Computed values

Sc3MgRu2 (P4/mmm, tetragonal), Sc diffusion via vacancies, path: the easiest
functional: r2SCAN on a learned potential's paths
diffusion energy barrier: 0.80 eV

Ge, H migration by the interstitial mechanism, diamond-cubic, charge +1
functional: DFT-r2SCAN
migration energy for three-dimensional diffusion: 0.59 eV

indium gallium zinc oxide (InGaZnO4), F diffusing interstitially, ordered crystalline, q=-1
functional: RPA+ on r2SCAN's orbitals
remark: this method missed its lab check
diffusion barrier along [0 1 0]: 1.06 eV

zinc monosulfide (ZnS) (F-43m, cubic), In diffusing interstitially, zinc-blende, q=+3
functional: DFT-HSE06
remark: In r2SCAN a form with the displaced host atom further from the guest, or the host further rearranged, lies up to 0.3 eV below the lowest compact form
migration barrier in all three dimensions: 1.60 eV